{"formula": "orthorhombic arsenious sulfide", "sg": "Pnma, #62", "xc": "HSE06", "calculated band gap [eV]": 1.8, "experiment": "As2S3 (amorphous): optical gap = 2.32 eV (Tauc plot)"}
{"formula": "Ta2W2Mo2C3N3", "sg": "Imm2", "xc": "r2SCAN", "formation energy [eV/atom]": -0.6}
{"formula": "BaIn2Te4", "sg": "Cccm", "case": "(131) surface", "xc": "r²SCAN+rVV10", "surface energy [J/m2]": 0.4}
{"formula": "orthorhombic InBa4O", "sg": "Cmcm, #63", "xc": "r2SCAN", "remark": "only rough, in a semimetal", "ratio of the second-greatest to the greatest of the three principal plasma energies": 0.90}
{"formula": "cubic indium(II) sulfide", "sg": "Fm-3m, #225", "xc": "r2SCAN", "density [g/cm³]": 5.45, "energy above competing phases [meV/atom]": 167, "cohesive energy [eV/atom]": 3.20, "states at Fermi level [per eV per atom]": 0.51, "experiment": "InS (orthorhombic, Pnnm): density = 5.2 g/cm³ (298 K)"}
{"formula": "orthorhombic Al5GaY2", "sg": "Cmcm, #63", "xc": "r2SCAN", "shear modulus [GPa]": 65, "Young's modulus [GPa]": 153}
{"formula": "tetragonal Re3W6Ti", "sg": "P4/mmm, #123", "xc": "r2SCAN", "width of the hyperbolic range of photon energy [eV]": 0.00, "chroma C*": 2, "lightness L*": 76, "redness a*": 2, "yellowness b*": -1, "least plasma energy over polarisations [eV]": 2.98}
{"formula": "hexagonal Sn3Ni", "sg": "P63/m, #176", "xc": "r2SCAN", "bulk modulus [GPa]": 65}